First-principles data

| crystal | symmetry | case | method | remark | result |
|---|---|---|---|---|---|
| first-order saddle point on the gas-phase ligand-exchange pathway from GeH$_3$CH$_3$ + Al(CH$_3$)$_3$ to GeH$_2$(CH$_3$)$_2$ + AlH(CH$_3$)$_2$ | - | singlet path | ωB97X-D3(BJ) | - | bond-breaking Ge···H distance 1.82 Å; MBO of the breaking Ge–H bond 0.38; bond-breaking Al···C distance 2.09 Å; MBO of the breaking Al–C bond 0.67; incipient Ge–C bond distance 2.37 Å; Mayer bond order between the bond-forming Ge and C atoms 0.46 |
| pristine AlN(10$\bar{1}$0) | - | ordered monolayer of the phosphonic acid C12H27O3P (R-PO(OH)2 → RPO3H* + H*, R = dodecyl, H* on a surface anion), 4.32 molecules per nm², 2 per cell | r2SCAN+rVV10 on rev-vdW-DF2 geometries | not checked against measurements; protons moved, so the layer isn't quite the equation's product; the molecules pull a cation off the surface, and may etch it | grafting energy per molecule from the vapour onto the ungrafted surface (favourable when negative) -6.91 eV |
| Si(100)-(2×1) bearing one H on each dimer atom, 3.4 per nm² of these then exchanged for F | - | one impact of a neutral 25 eV Ar atom, incident along the normal, on a line that passes 1.44 Å from F 1.5 Å above the top and 1.75 Å from Si at the top, slab at 0 K, depths below the host's highest atom, negative above it | r2SCAN molecular dynamics | one trajectory, not a mean | projectile kinetic energy at 1.2 fs 25.01 eV; projectile kinetic energy at 7.1 fs 24.91 eV; projectile kinetic energy at 13 fs 24.04 eV; projectile kinetic energy at 19 fs 21.14 eV; projectile kinetic energy at 25.4 fs 18.98 eV; projectile kinetic energy at 32.1 fs 18.00 eV |
| H-free a-SiO_xC_y with 9 at.% C (cell composition Si$_{42}$C$_{10}$O$_{64}$) | - | reaction Si-O + H2S → Si-SH + H-O of one molecule with one Si-O bond, lowest found in a search over such bonds | PBE0-D3(BJ) on r2SCAN+rVV10 geometries | barely checked against measurements; the glass is a bond-switching model; probably about 0.2 eV too low, to judge by coupled cluster on molecules | energy of the transition state with respect to the separated reactants (free molecule and glass) 0.42 eV |
| Si at the symmetric Σ5 (210)[001] tilt GB in W (bcc) | - | substituting for W, 1.11 solute atoms per nm² | r2SCAN | - | shortest Si-W contact 2.48 Å; QTAIM (Bader) atomic charge of the Si solute -0.64 e; additional expansion perpendicular to the boundary plane vs. the clean boundary -0.03 Å |
| HfSiO4 | I41/amd | Zn on Hf's site, net spin 1 μB at charge +1 and 0 μB at charge 0 | HISS | the same atoms are lower as another defect; such values missed their lab check | effective phonon energy ħΩ in charge state +1, along the +1/0 configuration coordinate 29 meV; E$_{rel}$ (q = 0, from the q = +1 geometry) 1.63 eV; Huang–Rhys factor in charge state 0, starting from the geometry of charge state +1 44; effective phonon energy ħΩ in charge state 0, along the +1/0 configuration coordinate 32 meV; FWHM at 0 K of the luminescence from electron capture by a centre of charge +1 0.61 eV |
| single F atom adsorbed on a suspended 2H-WTe$_2$ monolayer | - | - | rev-vdW-DF2 | a carrier spreads over the cell; one charge is never the lowest in HSE06 (negative U); its spin or shape changed in this method; such values missed their lab check | transition level ε(0/+) measured from the VBM 0.10 eV; transition level ε(0/+) measured down from the CBM 1.00 eV; position of the +1/0 defect transition level relative to E$_{vac}$ -4.80 eV; transition level ε(−/0) measured from the VBM 0.34 eV; transition level ε(−/0) measured down from the CBM 0.76 eV; position of the 0/-1 defect transition level relative to E$_{vac}$ -4.56 eV |
| anatase titanium dioxide | - | Ni at the Ti position (Ni$_{\mathrm{Ti}}$), charge -1, spin 1/2, about D2d symmetry, nucleus: Ti with 6 O at 1.85 to 1.99 Å, 3.75 Å from the atom with the most spin, mean of 4 alike | HSE06 | not checked against measurements | C$_Q$(⁴⁷Ti) -13.9 MHz; asymmetry parameter of the electric-field-gradient (EFG) tensor 0.30 |
| Ni in the Σ5 (001) twist grain boundary of FCC Cu | - | one solute atom per 0.64 nm² | RPBE | only its sign in r2SCAN was checked against measurements | Rice-Wang change in cleavage work per impurity atom (negative when embrittling), impurity at its minimum-energy site on either cleaved surface -0.03 eV |
| amorphous phase of In-Ga-Zn-O with 1:1:4 cation stoichiometry | - | O atom (bonded to 1 Ga and 3 Zn; 3.04 Å from the defect) at interstitial H (charge +1; as a hydroxyl; nearest metals Zn at 2.3 Å, Ga at 2.6 Å, Ga at 2.7 Å, In at 2.9 Å and Zn at 2.9 Å) | HSE06 on r2SCAN geometries | such values missed their lab check; a learned potential made the glass | ¹⁷O quadrupolar coupling constant C_Q 4.14 MHz |
| metathesis reaction HfH$_3$(CH$_3$O) + AlH$_3$ → HfH$_4$ + AlH$_2$(CH$_3$O) in the gas phase | - | - | transition-state theory with Eckart tunneling on PBE0-D3(BJ)//ωB97X-D3(BJ) | not checked against measurements; in ωB97M-V at 300 °C it's limited by the products' separation, so only an upper bound; overstated, as the saddle lies below the reactants; the pair may be trapped as a complex | log10 k$_{HPL}$ at 100 °C (k in cm³/molecule/s) -21.8; log10 k$_{HPL}$ at 200 °C (k in cm³/molecule/s) -19.1; log10 k$_{HPL}$ at 300 °C (k in cm³/molecule/s) -17.3; log10 k$_{HPL}$ at 400 °C (k in cm³/molecule/s) -16.1 |
| GaP | F-43m | recoiling P atom, bonded to 4 Ga, 144-atom cell at 0 K, kicked about 3° off [110], 33° from pointing at a bonded neighbour, on a line that passes 0.2 Å from the P atom 3.9 Å ahead, one trajectory after a recoil of 15.7 eV | r2SCAN molecular dynamics | - | recoil atom kinetic energy after 437.97 fs 0.40 eV; recoil atom kinetic energy after 650.37 fs 0.02 eV |
| bare Ru(0001) | - | C atom (bonded to H, 2 C and Ru, and to Ru of the surface; one of 2 alike) of intact adsorbed Ru(EtCp)2, coverage 0.99 per nm² | r2SCAN ΔSCF on r2SCAN+rVV10 geometries | not checked against measurements; at best metastable, as a reacted form is lower | core-level C 1s binding-energy shift (relative to C bonded to H, 2 C and Ru in gaseous Ru(EtCp)2, a mean over 2 such atoms, after adding the adsorbate-free surface's work function) 0.13 eV; initial-state part of the C 1s shift (relative to C bonded to H, 2 C and Ru in gaseous Ru(EtCp)2, a mean over 2 such atoms, after adding the adsorbate-free surface's work function) 2.31 eV; final-state (screening) part of the C 1s shift (relative to C bonded to H, 2 C and Ru in gaseous Ru(EtCp)2, a mean over 2 such atoms, after adding the adsorbate-free surface's work function) -2.18 eV |
| monoclinic gallium oxide | - | Li at the Ga position neighboring S at the O position (Li$_{\mathrm{Ga}}$–S$_{\mathrm{O}}$), charge +1, spin 1/2, on the Ga site with 4 O at a mean 1.84 Å and the O site with 3 Ga at a mean 1.91 Å, about C1 symmetry, nucleus: Ga with 4 O at 1.81 to 1.94 Å, 2.94 Å from the atom with the most spin | r2SCAN on HSE06 geometries | this charge is never the stable one; the isotropic part lacks core polarization; in a test radical the isotropic part was over 25% off the all-electron value | ⁶⁹Ga isotropic hyperfine coupling 22.1 MHz; axial hyperfine coupling constant b of ⁶⁹Ga (with A∥ = a + 2b) 2.88 MHz |
| amorphous InZnO_x (In/Zn = 1/5) | - | Zn atom (bonded to 4 O; 3.71 Å from the defect) at an O vacancy (charge +2; the missing O was bonded to 2 In and 2 Zn; nearest metals In at 2.2 Å, Zn at 2.2 Å, In at 2.4 Å, Zn at 2.5 Å and Zn at 3.2 Å) | LAK on r2SCAN geometries | such values missed their lab check; a learned potential made the glass; the structure isn't a minimum in HSE06 | ⁶⁷Zn quadrupole coupling constant (C_Q) 24.1 MHz |
| gallium arsenide | - | interstitial Ir (Ir$_{\mathrm{i}}$), charge +2, spin 1/2, about Cs symmetry, nucleus: Ir with 4 As at 2.42 to 2.46 Å and 1 Ga at 2.43 Å, part of the defect and with the most spin | HSE06 | - | ∫(ρ↑ − ρ↓) dV over the atom's Voronoi cell 0.482 electrons; l = 0 projected spin population in the atom's PAW sphere 0.025 electrons; spin-up minus spin-down p occupation in the atom's PAW sphere 0.014 electrons; d-projected spin magnetization within the atom's PAW sphere 0.362 electrons; f-projected spin magnetization within the atom's PAW sphere -0.001 electrons |
| MgZnO2 (Pmc21) with Nb on 3.12% of the Mg sites (6.6×10²⁰ cm⁻³) | - | ordered alloy, periodic array of neutral dopants, at the undoped r2SCAN lattice, no spin-orbit coupling | TASK on r2SCAN geometries | the same calculation in HSE06 missed its lab check | electron optical effective mass along a from the rigid bands of the pristine host at equal carrier density 0.446 m_e; m$_{opt}$,b of the pristine host under rigid-band electron doping to the same carrier concentration 0.473 m_e; m$_{opt}$,∥c (undoped host, RBA, matched electron concentration) 0.458 m_e |
| α-cristobalite SiO2(101) with 4.9 single silanols per nm² | - | band of the antisymmetric Si-O stretch of O bonded to two Si (one mode per cell) at the reacting site before the step O-SiMe3* + SiCl4 → O-SiCl3* + SiMe3Cl (earlier: SiMe3(NMe2) binds at O-H and loses NMe2 as HNMe2), 1.6 nm² cell | r2SCAN+rVV10 | - | mean length of the bonds involved in the stretch 1.626 Å; bond-projected interatomic force constant in Cartesian coordinates 25.6 eV/Å² |
| the aqueous oxidation of the Ge-Si bond of GeH(SiH3)2-SiH3 (a cluster model of SiGe) by H2O2 with HF | - | 3 further explicit waters, etchant at 1 mol/L, its parts already together, multistep oxidation | ωB97M-V/C-PCM//B3LYP-D4 | this method missed its lab check; the change with temperature is unreliable; ωB97M-V's barriers for Ge and SiGe are far above those from measured etch rates | log10 k (Eyring, per bond, k in s⁻¹, 80 °C, 1 M preassociated etchant) -8.7 |
| 4H-silicon carbide | #186 | Pd at the Si position (Pd$_{\mathrm{Si}}$), 4H polytype, hexagonal (h) Si site, charge +2 | r2SCAN | - | off-center displacement of Pd 0.02 Å |
| Al(CH$_3$)$_3$(ads) on F-precovered Mo(321) with an F areal density of 10.8 × 10^14 cm⁻² | - | 1.11 nm² cell | r2SCAN+rVV10//rev-vdW-DF2 | the same calculation in rev-vdW-DF2 missed its lab check on clean surfaces; a pose with a barely broken bond is lower; an adsorbed state may be short-lived; it may split as it lands; it binds differently on the clean surface | shift in adsorption energy vs. the clean surface (positive if weaker) 2.04 eV |
| polar o-ZrO$_2$ with 3.12% of the cations replaced by Be and 1.56% of the O sites left vacant as compensation | - | clamped to the polar phase's (001) plane at 0% biaxial strain, in its own lowest orientation, one quasi-random Zr31BeO63 cell | r2SCAN+rVV10 | not checked against measurements | energy referenced to the polar Pca21 film 0.0 meV per formula unit |
| surface Al(CH$_3$)$_3$ splitting into Al(CH$_3$)$_2$ and CH$_3$, all adsorbed, on Al/Ni-terminated NiAl(110) precovered with 3.2 PF$_3$ per nm² | - | 0.94 nm² cell | harmonic transition-state theory on rev-vdW-DF2 | this method missed its lab check on clean surfaces' barriers | log10 of the backward rate constant in site⁻¹ s⁻¹ at 300 °C and unit coverages 7.5; log10 of the reactive sticking coefficient at 300 °C, neglecting site blocking by the layer -3.7 |
| amorphous InGaZnO$_4$ quenched at 3 K/ps | - | O atom (neighbours Ga at 1.85 Å (which has 2 O), Zn at 2.00 Å (4 O), In at 2.20 Å (6 O), In at 2.36 Å (6 O); 3.06 Å from the defect) at an O vacancy holding one H (charge 0; as H on metal; the missing O was bonded to 2 In and 1 Ga; nearest metals Ga at 1.7 Å, In at 2.0 Å, In at 2.4 Å, Ga at 3.3 Å and Zn at 3.4 Å) | r2SCAN | a learned potential made the glass; it may ionize in a larger cell; this form is never the stable one in HSE06 | site-projected s spin magnetisation (PAW sphere) 0.005 electrons; on-site p spin magnetisation within the PAW radius 0.046 electrons |